Calculated properties

Calculations on orthorhombic Mo1 Pd6 Ti1 (Pmm2) with r²SCAN yield a G-modulus of 69 GPa and a modulus of elasticity of 187 GPa.
Calculations on the (211) facet of sinhalite (MgAlBO₄) with r²SCAN yield an E_surf of 1.65 J/m2.
With r²SCAN, we obtain for a (001)-oriented tetragonal Hf1 Mg8 Pd40 Sb7 surface (I4/mmm) an E_surf of 1.44 J/m2.
With r²SCAN, we obtain for trigonal Ir2 La1 O6 (P3̄1m) an E_form of -1.66 eV atom⁻¹.
With r²SCAN+rVV10, we obtain for monoclinic Sc5 Te6 (C2/m) a compression modulus of 56 GPa.
Calculations on the point defect Moᵢ in rhombohedral Ca3 Mo1 O6 (R3̄) with the study of a defect in HSE06 (with r²SCAN's lattice and size correction) yield an E_C − E_D (HSE06) of 0.50 eV and an ionisation energy of the defect's deepest level with respect to the nearer band edge (HSE06) of 1.89 eV.
With r²SCAN, we obtain for monoclinic As3 Ge1 Rh4 (Pm) a γ (most stable face and termination) of 1.29 J/m2 and a Φ (lowest-energy face, lowest-energy termination) of 5.04 eV.
With r²SCANh, we obtain for tetragonal Al27 As18 Cu8 Se18 Tl1 (P4̄m2) a magnetic moment per atom of 0.00 Bohr magnetons per atom.